Computed values

At the HSE06 + SOC level, hole carriers in stibnite Sb2S3 shows a (S²σ/τ)_max at T = 300 K of 8.6 ×10¹⁰ W/(m K² s), a (S²σ/τ)_max at T = 600 K of 23 ×10¹⁰ W/(m K² s) and a (S²σ/τ)_max at T = 900 K of 38 ×10¹⁰ W/(m K² s). At the r²SCAN + SOC level, CIPS (CuInP2S6) shows an intrinsic conductivity normalised by the scattering time τ along the axis of highest σ at 900 K of 8.6e-05 ×10¹⁸ per Ω m s, an undoped conductivity-to-relaxation-time ratio in the second most conductive principal direction at 900 K of 8e-05 ×10¹⁸ per Ω m s and an undoped electrical conductivity over relaxation time along the third principal axis at 900 K of 2.1e-05 ×10¹⁸ per Ω m s. According to r²SCAN with HSE06 band edges, Zr substituting for La (Zr_La) in tetragonal La4Si2O7S3 (I41/amd) (Wyckoff position 16h (0, 0.01, 0.34)) (remark: further charges may be stable) has a trap level Et − Ev (−1/−3) of 3.71 eV and a trap depth Ec − Et (−1/−3) of 0.03 eV. At the r²SCAN with HSE06 band edges level, Nb substituting for Ti (Nb_Ti) in monoclinic ZnTi(BO3)2 (P21/c) (defect formation energy minimized over growth conditions) (remark: further charges may be stable) shows a formation energy for EF in the middle of the band gap of -0.85 eV. At the hybrid DFT (HSE06) level, a S monovacancy (V_S) in orthorhombic RhSbS3 (Pnma) (Wyckoff site 4c, atomic coordinates 0.17, 0.25, 0.49) shows a trap level Et − Ev (+2/0) of 0.34 eV, a trap depth Ec − Et (+2/0) of 0.90 eV, a trap level Et − Ev (0/−2) of 0.67 eV and a trap depth Ec − Et (0/−2) of 0.57 eV. At the DFT (r2SCAN) level, tetragonal CaCuAuP (P4/nmm) shows a principal EFG component Vzz at the Au site of 38.7 ×10²¹ V/m², a quadrupole asymmetry parameter for gold of 0.00, an unsigned quadrupole coupling constant (QCC) of Au of 511 MHz and a highest-frequency Au NQR line of 256 MHz. According to G0W0@r²SCAN, plus r²SCAN's shift by spin-orbit coupling, monazite-type SrCrO4 (single point on the r2SCAN geometry) has a calculated direct gap Eg^dir of 5.10 eV. At the DFT (r2SCAN) level, Ir-193 Moessbauer spectrometry of orthorhombic Nb8Ir (Fmmm) shows an electric quadrupole splitting at the iridium nucleus of -1.00 mm/s, a principal EFG component Vzz at the Ir site of -5.99 ×10²¹ V/m² and a quadrupole asymmetry parameter for iridium of 0.69. According to r²SCAN with HSE06 band edges, Si substituting for vanadium (Si_V) in orthorhombic Ca2BiVO6 (Cmc21) (defect formation energy minimized over growth conditions) (remark: further charges may be stable) has a formation energy for EF in the middle of the band gap of -0.16 eV. According to HSE06 + SOC, tetragonal BaAl2Te4 (P4/nbm) has an undoped electrical conductivity over relaxation time at 900 K of 1.8e-05 ×10¹⁸ per Ω m s. At the DD-RSH-CAM level, interstitial H in BaSb2O6 (P-31m) (remark: further charges may be stable) shows a trap depth Ec − Et (0/−1) of 0.07 eV. At the r²SCAN shifted to the HSE06 gap level, orthorhombic KPtO2 (Cmcm) shows an index of refraction at 589 nm of 1.76. According to r²SCAN with HSE06 band edges, a Ti-on-Ca antisite defect (Ti_Ca) in orthorhombic Ca3Ti2O7 (Cmc21) (8b site (0.19, 0.24, 0.08)) (remark: further charges may be stable) has a trap depth Ec − Et (+2/+1) of 0.16 eV. According to r²SCAN with HSE06 band edges, a W-on-La antisite defect (W_La) in monoclinic RbLaW2O8 (C2/m) has a trap level Et − Ev (+3/+2) of 3.06 eV, a trap depth Ec − Et (+3/+2) of 2.14 eV, a trap level Et − Ev (+2/+1) of 3.49 eV, a trap depth Ec − Et (+2/+1) of 1.71 eV, a trap level Et − Ev (+1/0) of 3.95 eV and a trap depth Ec − Et (+1/0) of 1.25 eV. According to DFT (r2SCAN), Au-197 Moessbauer spectrometry of monoclinic Pd3Pt3Au2 (C2/m) has an electric quadrupole splitting at the gold nucleus of -0.22 mm/s, a principal EFG component Vzz at the Au site of -2.04 ×10²¹ V/m² and a quadrupole asymmetry parameter for gold of 0.14. According to r²SCAN with HSE06 band edges, Cl substituting for O (Cl_O) in rhombohedral Ba3W2O9 (R-3c) (18e position (0.85, 0, 0.25), grown under conditions most conducive to this defect) (remark: further charges may be stable) has a formation energy for EF in the middle of the band gap of 1.10 eV.